Calculations on N on O's site in InGaZnO4 (space group P2/m) (Ga and Zn ordered in rows, charge +1, spin 1, on the O site with 2 Ga and 2 Zn at a mean 1.99 Å, about Cs symmetry, nucleus: In with 6 O at 2.14 to 2.21 Å, 4.59 Å from the atom with the most spin, mean of 2 alike) with r2SCAN on HSE06 geometries (remark: this charge is never the stable one; the isotropic part lacks core polarization) yield an isotropic hyperfine coupling constant a_iso for ¹¹⁵In of -13.9 MHz and a b(¹¹⁵In) (A∥ = a + 2b) of 0.63 MHz.
With r2SCAN meta-GGA, we obtain for the point defect v_Ga in β-Ga2O3 (gallium site having 4 oxygen neighbours, mean distance 1.84 Å, excess of spin-up over spin-down worth 2 μB at charge -1 and 1 μB at charge -2, charge -2 relaxed to a metastable form) (remark: one charge is never the lowest (negative U); such values missed their lab check) a 0 K emission peak width (FWHM) for capture of a CBM electron by the -1 charge state of 0.41 eV.
With DFT (PBEsol), we obtain for Ir_3 on clean RuAl(110) (lowest-energy 2D structure, lying flat) a min. d(Ir–Ir), intracluster of 2.54 Å, a minimum distance to surface Ru atoms of 2.40 Å, a Q_Bader of the cluster of -2.61 e, a net Hirshfeld spin moment of the cluster of 0.0 μB and a cluster–support adhesion energy, E_adh (gas-phase cluster fixed in the adsorbed geometry as reference, positive for binding) of 14.20 eV.
Calculations on interstitial H near the interface of amorphous SiO2 on amorphous InGaZnO4 (model 2) (1.5 Å into the amorphous SiO2 from interface 1, bonded to 1 O at charge +1, bonded to 1 O at charge -1) with TASK (remark: one site in one model; includes a wider rearrangement of the stack; the H stays a proton, with its electrons on the stack's own atoms; its depth differs with its charge; the same calculation in HSE06 missed its lab check) yield an effective correlation energy U (negative for negative-U behavior), charge state 0 of -1.13 eV.
Calculations on the gas-phase dissociative electron attachment e⁻ + WCp2 → WCp⁻ + Cp with B2GP-PLYP-D3(BJ)//ωB97X-D3(BJ) (remark: not checked against measurements; a ground state's spin is unsure; spin-contaminated) yield a minimum energy thermochemically required for the reaction at 0 K of 5.39 eV.
Calculations on polar orthorhombic ZrO2 with Ce substituting for 6.25% of the cations (coherent with the (111) plane of the polar phase at 0% biaxial strain, in its own most stable orientation, one SQS supercell (Zr30Ce2O64)) with DFT-LDA (remark: not checked against measurements) yield a relative energy (polar Pca2_1 film = 0) of 0.0 meV per formula unit.
With r2SCAN+rVV10, we obtain for the reaction HfCp(NMe2)3 → C11H22HfN3* + H* (by C-H scission; HfCp(NMe2)3 = (cyclopentadienyl)tris(dimethylamido)hafnium) at a full inhibitor layer of ethanol (bound by EtOH → C2H5O* + ½ H2; 6.7 per nm²) on clean W(110) surface (surface cell area 1.48 nm²) (remark: an unconfirmed saddle) a transition-state Bader charge of the reacting W atom of 0.15 e, a transition-state Bader charge of the reacting C atom of 0.52 e and a transition-state Bader charge of the reacting H atom of -0.31 e.
With r2SCAN + dilute-defect thermodynamics, we obtain for the point defect v_Al in HfAl (space group Cmcm) (remark: this method missed its lab check on diffusion in compounds) an E_f^eff (300 °C, stoichiometric) of 2.27 eV, an E_f^eff (300 °C, 0.2 at.% excess Al) of 2.94 eV and an E_f^eff (300 °C, 0.2 at.% excess Hf) of 1.60 eV.
Calculations on V3PN (space group Cmcm) (r2SCAN structure, axes a < c < b) with LAK yield a G/A (ballistic) across (111) of 0.684 ×10¹⁵ S/m².
With one-shot HSE06 on r2SCAN+rVV10 orbitals and geometries, we obtain for a substrate-free alpha-Al2O3 film (R-3c corundum) with (11-20) orientation and 6 layers of cations (Miller indices referred to a 4.8 × 4.8 × 13.0 Å cell, 2 HCl adsorbed per 36 Å² surface cell on each side) (remark: this method missed its lab check; sensitive to the arrangement of H; the k-mesh can miss a band edge) a bulk-referenced ionization potential (average of the two surfaces) of 9.69 eV.
Calculations on a free-standing 3.13 nm thick (001) film of MoSi2 (space group I4/mmm) (24 atomic layers, both faces Si-terminated and cut 1.29 Å above the next Mo layer, 300 K, current along [010]) with r2SCAN meta-GGA (remark: not checked against measurements) yield a ballistic Landauer conductance per width of 6.75 G₀/nm, a Sharvin conductance per unit area of 0.167 ×10¹⁵ S/m², a conductance per unit cross section relative to bulk in the ballistic limit of 1.54 and a fraction of bulk conductivity at the same constant scattering time of 1.38.
With r2SCAN+rVV10, we obtain for SiMe3(NMe2) adsorbed on a free sheet of graphene (not dissociated, surface concentration 0.77E14 cm-2) a net atoms-in-molecules (Bader) charge on the adsorbate of 0.00 e and a Δφ upon adsorption of -0.08 eV.
Calculations on a Si dangling bond (backed by two Si and one Ge, a centre of the Pb family) near the interface of SiO2 on Si0.75Ge0.25(001) strained to Si (0.9 Å into the Si0.75Ge0.25 from interface 1, total charge 0, reaction: Si• + H2O → Si-OH + H) with HISS + transition-state theory with a kT/h prefactor (remark: one path at one site in one model; the released atom ends up bonded, not free; not checked against measurements) yield a decadic logarithm of the forward rate constant in 1/s, corrected for zero-point energy, at 125 °C of 1.3 and a decadic logarithm of the forward rate constant in 1/s, corrected for zero-point energy, at 400 °C of 6.3.
With r2SCAN+rVV10, we obtain for (Zn, Ta)-codoped w-GaN with Zn on 8.33% and Ta on 4.17% of cation sites (0 GPa, Ga42Zn4Ta2N48 quasirandom supercell, single configuration) a density of 6.369 g cm⁻³, an effective IR-active phonon frequency for E ⊥ c of 539 cm-1 and an effective frequency of polar phonons polarized along c of 516 cm-1.
Calculations on S-substitutional P in freestanding ML 2H-WS2 with rev-vdW-DF2 (remark: such values missed their lab check) yield an ε(0/-) − E_v of 0.48 eV, an E_c − ε(0/-) of 1.39 eV and a (0/-1) charge transition level relative to the vacuum level of -5.45 eV.
With r2SCAN+rVV10, we obtain for Ba-doped tetragonal (P42/nmc) HfO2 with Ba on 3.12% of cation sites and compensating vacancies on 1.56% of O sites (coherent with the (001) plane of the polar phase at 0% biaxial strain, in its own most stable orientation, one SQS supercell (Hf31BaO63)) (remark: the tetragonal cell is distorted, and is tetragonal only on average) a mean Born dynamical charge of Ba of 2.81 e, a mean Born dynamical charge of Hf of 5.21 e and a mean Born dynamical charge of O of -2.61 e.